Q: What does r2SCAN+rVV10 give for C22H12S4 [P-1, No. 2] (at p = 3 GPa)?
A: The computed electronic band gap is 1.44 eV.

Task: estimate the DFT (r2SCAN) result for pyrochlore V2Lu2O7 (at p = 4 GPa).
Answer: magnetic moment 0.18 μ_B/atom
Experiment gives V2Lu2O7 (pyrochlore, Fd-3m) at ambient pressure a saturation moment per atom of 0.169 μB (4.2 K).

Task: estimate the DFT (PBEsol) result for Zn4Pt4RhIr3Zr4 [P-43m, No. 215].
Answer: cell volume per atom 15.8 A^3/atom

Q: What does SevenNet-0 (machine-learned potential) give for PdErO2 [R-3m, No. 166]?
A: The Hill shear modulus is 26.24 GPa, the polycrystalline Young's modulus (Hill) is 73.25 GPa, the elastic stiffness coefficient c11 is 146.2 GPa, the elastic stiffness coefficient c12 is 73.17 GPa, the elastic stiffness coefficient c13 is 102.3 GPa and the elastic stiffness coefficient c33 is 274.7 GPa.

Task: estimate the DFT (r2SCAN) result for Nb3Ta8 [C2/m, No. 12] (at p = 3 GPa).
Answer: longest Nb–X distance (X = first-shell neighbor) 2.857 angstrom and relative change in volume ΔV/V_0 -1.475 %

Q: What does DFT (r2SCAN) give for Co2NbB4 [Immm, No. 71] (at the lattice parameters of CrCo2B4)?
A: The average nearest-neighbor distance is 1.883 angstrom and the average distance from the Nb site to its 12 nearest neighbors is 2.306 angstrom.

Task: estimate the r2SCAN+rVV10+SOC result for Au4Ti [I4/m, No. 87] (biaxially strained by -2% in the (001) plane).
Answer: cell volume per atom 16.4 A^3/atom

Task: estimate the rVV10 result for BiScH2ClI3 [P3m1, No. 156].
Answer: ΔH_f -0.86 eV per atom